The reaction Si-O + NH3 → Si-NH2 + H-O of one molecule with one Si-O bond in amorphous CaMgSi2O6 (at one 1.65 Å bond picked for a low product, with the attacked Si bonded to 4 O, and the leaving O to 1 Si and 2 Mg at angles of 113° and 125° to the bond) was studied in r²SCAN on r²SCAN+rVV10 geometries (remark: not checked against measurements; a learned potential made the glass; other bonds change too; the search is unsure in glasses with a metal), where its ΔE(free molecule + empty glass → pre-reaction complex) equals 0.13 eV.

Within PBE0-D3(BJ) on r²SCAN+rVV10 geometries, the reaction Si-CH3 + CH3OH → Si-OCH3 + CH4 of one molecule with one Si-CH3 bond in organosilicate glass (SiCOH) with one methyl group to three Si (modelled as Si30C10O55H30) (at one 1.83 Å bond picked for a low product, with the attacked Si bonded to 3 O and 1 C, and the leaving C to 3 H and 1 Si at angles of 110°, 111° and 112° to the bond) (remark: not checked against measurements; the glass is a bond-switching model) is found to have a ΔE(free molecule + empty glass → pre-reaction complex) of -0.41 eV.

The reaction Ta-O + HBr → Ta-Br + H-O of one molecule with one Ta-O bond in amorphous Ta2O5 (at one 1.93 Å bond picked as typical, with the attacked Ta bonded to 5 O, and the leaving O to 2 Ta at an angle of 135° to the bond) was studied in rev-vdW-DF2 on r²SCAN+rVV10 geometries (remark: not checked against measurements; a learned potential made the glass; other bonds change too; the search is unsure in glasses with a metal; includes a lasting rearrangement of the glass), where its ΔE(free molecule + empty glass → pre-reaction complex) equals 2.78 eV.